HSE06 hybrid DFT predicts that near-interface O interstitial in the o-Hf0.5Zr0.5O2(100)/a-SiO2 stack (0.4 Å into the orthorhombic Hf0.5Zr0.5O2 from interface 1, bonded to 1 Hf + 2 O at charge +2, bonded to 1 Hf + 1 Si + 1 Zr at charge -2) (remark: one site in one model; its depth differs with its charge; this method missed its lab check) has a transition level above valence band of orthorhombic Hf0.5Zr0.5O2 (+2/+1) of 1.34 eV, a transition level below conduction band of orthorhombic Hf0.5Zr0.5O2 (+2/+1) of 4.22 eV, a transition level above valence band of amorphous SiO2 (+2/+1) of 1.91 eV and a transition level below conduction band of amorphous SiO2 (+2/+1) of 5.56 eV.